* OH-terminated m-HfO2(001) (7.6 bridging OH nm⁻²), Hf atom (in C7H12HfNO; bonded to O, N and 5 C, and to 3 O of the surface) of the adsorbed product of the step O-Hf(C5H5)(NMe2)2* + H2O → O-Hf(C5H5)(NMe2)(OH)* + HNMe2 (earlier: HfCp(NMe2)3 binds at O-H and loses NMe2 as HNMe2), surface coverage 0.95 nm⁻²: PBEsol ΔSCF on r2SCAN+rVV10 geometries (remark: not checked against measurements; the product may have lower forms; less sure for a transition metal in a compound) Hf 4f7/2 CLS (reference: Hf coordinated to 3 N and 5 C in a free CpHf(NMe2)3 molecule) 1.02 eV